Calculated properties

## monoclinic ZrO2, O interstitial neighboring a Nb dopant on a Zr site, charge 0, spin 1/2, about C1 symmetry, nucleus: Zr with 8 O at 2.07 to 2.36 Å, 2.12 Å from the atom with the most spin
PBEsol on HSE06 geometries results
remark: this charge is never the stable one; the isotropic part lacks core polarization
b(⁹¹Zr) (axial hf coupling, A∥ = a + 2b): 0.32 MHz

## reaction Ni(CH2CHCH2)Cp(g) + 2 SiH3CH3(g) → NiSi2(s) + CpH(g) + 3/2 C2H2(g) + 7/2 H2(g) + 2 CH3(g)
ωB97M(2) with measured sublimation enthalpies and rev-vdW-DF2's formation energy of the solid results
remark: the same calculation in ωB97M-V missed its lab check
reaction enthalpy at 298 K: 6.77 eV

## gaseous InMeI2, name: diiodo(methyl)indium
G0W0@ωB97X-D3(BJ)//ωB97X-D3(BJ) results
remark: not checked against measurements
electron binding energy of occupied level 2, numbered downward from the highest with degenerate levels taken together: 9.6 eV
electron binding energy of occupied level 3, numbered downward from the highest with degenerate levels taken together: 9.7 eV
electron binding energy of occupied level 4, numbered downward from the highest with degenerate levels taken together: 10.1 eV
electron binding energy of occupied level 5, numbered downward from the highest with degenerate levels taken together: 10.7 eV
electron binding energy of occupied level 6, numbered downward from the highest with degenerate levels taken together: 10.9 eV
electron binding energy of occupied level 7, numbered downward from the highest with degenerate levels taken together: 13.8 eV

## HfO2 on GaAs(110), Ga atom (bonded to 1 O at 2.04 Å and 3 As at 2.42 to 2.49 Å; 2.4 Å from the defect's centre; 1.1 Å into the GaAs from the interface) at an As dangling bond (backed by three Ga) (charge -1; 0.7 Å into the GaAs from the interface) in a stack
PBEsol ΔSCF on HSE06 geometries results
remark: atoms' shifts narrowly missed their lab check; one small model of the interface
Ga 2p binding energy shift referenced to the average in the interior of defect-free GaAs: -0.14 eV
initial-state contribution to the Ga 2p core-level shift relative to the mean line position inside defect-free GaAs: -0.42 eV
screening contribution to the Ga 2p core-level shift, referenced to the average inside the GaAs without the defect: 0.28 eV

## a-SiO2 between two TaN(001) contacts (4.0 extra O/nm²), Ta atom (bonded to 2 O at 1.93 to 2.30 Å and 4 N at 2.13 to 2.31 Å; bonded to the added O; in the electrode's outer plane) at O on N's site (in the electrode's outer plane) in a stack
r²SCAN ΔSCF results
remark: atoms' shifts narrowly missed their lab check; one small model of the interface
Ta 4f core-level shift (CLS) referenced to the same atom in the defect-free cell: -0.22 eV

## GaN (P6_3mc), interstitial Na at the threading mixed (a+c) dislocation, Burgers vector 1/3⟨11-23⟩, line along [0001], glide plane (1-100), lowest core structure found, one defect per 10.4 Å of line
HSE06 on r²SCAN geometries results
remark: the same calculation in r2SCAN missed its lab check in Si; the core shifts or is rebuilt, so it depends on the defects' spacing; may not be converged with the cell's size
defect–dislocation binding energy for q = +1, positive for attraction: 3.05 eV

## unfunctionalized NiAl(110), ordered monolayer of the phosphonic acid C6H2F5O3P (R-PO(OH)2 → RPO3H* + ½ H2, R = pentafluorophenyl), 2.89 molecules per nm², 1 per cell
optB88-vdW on rev-vdW-DF2 geometries results
remark: not checked against measurements; noisy by about 0.05 eV
bare-substrate work function: 4.89 eV

## a-InZnO (In:Zn = 5:1), In atom (bonded to 5 O and 1 H; to 6 O without the defect; 2.04 Å from the defect) at an O vacancy holding two H (charge 0; as two H on metals; the missing O was bonded to 2 In and 1 Zn; nearest metals Zn at 2.0 Å, In at 2.2 Å, In at 2.5 Å, Zn at 2.7 Å and In at 3.5 Å)
r2SCAN meta-GGA results
remark: not checked against measurements; a learned potential made the glass; includes a lasting rearrangement of the glass; with the core hole its sign may differ
In 1s binding energy shift without final-state effects, relative to the In average in the defect-free film: 0.05 eV
change in the atom's initial-state In 1s binding energy on introducing the defect: 0.16 eV

## gaseous Se(NH2)(OiPr), name: amido(isopropoxo)selenium
binary-encounter-Bethe (BEB) theory on G0W0 levels//ωB97X-D3(BJ) results
remark: not checked against measurements
total electron-impact ionization cross section Q_ion(70 eV): 17.6 Å²
total electron-impact ionization cross section Q_ion(100 eV): 17.1 Å²
total electron-impact ionization cross section Q_ion(200 eV): 13.5 Å²
total electron-impact ionization cross section Q_ion(500 eV): 7.90 Å²
total electron-impact ionization cross section Q_ion(1000 eV): 4.78 Å²

## exchange reaction MoH2Cl2(g) + SiH4(g) → MoH3Cl(g) + SiH3Cl(g)
ωB97X-D3(BJ) results
length of the newly formed Mo–H bond in the first product: 1.68 Å
Mo–H Mayer bond order in the first product (new bond): 0.98
net atomic charge of Mo in the first product by Hirshfeld partitioning: 0.55 e
d(Si–Cl) of the new bond in the second product: 2.05 Å
Si–Cl Mayer bond order in the second product (new bond): 1.13
Hirshfeld (stockholder) charge on the second product's Si atom: 0.34 e

## polar o-HfO2 with 6.25% of the cations replaced by Gd and 1.56% of the O sites left vacant as compensation, (111) film at 0% biaxial strain, one quasi-random Hf30Gd2O63 cell, uniform polarization reversal with the polar and spacer layers swapping roles
r²SCAN+rVV10 results
remark: not checked against measurements
barrier height for polarization switching: 66.2 meV per formula unit
ΔE between final and initial polarization states, E_final − E_initial, with dopants kept on their original sites: 18.6 meV per formula unit
ferroelectric polarization P_s along c, half of the total reversal 2P_s: 49.3 μC cm⁻²
spontaneous polarization P_s perpendicular to the film plane: 28.7 μC cm⁻²

## 4H-SiC (P63mc), C on Si's site next to vanadium (V, which isn't a vacancy) on Si's site, 4H polytype, charge 0, spin 1/2, on the quasi-cubic site of Si and the quasi-cubic site of Si, about C1 symmetry
HSE06 hybrid DFT results
combined contribution of all carbon atoms to the net spin magnetisation: -0.07 electrons
combined contribution of all silicon atoms to the net spin magnetisation: 0.05 electrons
combined contribution of all vanadium atoms to the net spin magnetisation: 1.02 electrons